First-principles data

Q: What does r²SCAN give for Hf3Rh (space group Cmcm, orthorhombic)?
A: The density is 13.13 g/cm³, the energy above competing phases is 44 meV/atom, the cohesive energy is 6.57 eV/atom and the states at Fermi level is 1.16 per eV per atom.

Task: estimate the r²SCAN result for Sc6SbO12(21-31) surface (space group R-3, rhombohedral).
Answer: ionization energy 6.42 eV

Q: What does GGA-PBEsol give for HoNiCu4 (space group P-6m2) (wavelength: 555, thickness: 200)?
A: The least plasma energy over polarisations is 3.99 eV, the ratio of the second-greatest to the greatest of the three principal plasma energies is 0.69, the reflectance at 555 nm is 63 %, the plasmonic quality −ε1/ε2 at 555 nm is 0.49, the lightness L* is 83 and the redness a* is -4.

Task: estimate the r²SCAN result for CaAgZn(11-2) surface (space group C2/m, monoclinic).
Answer: surface energy 0.78 J/m²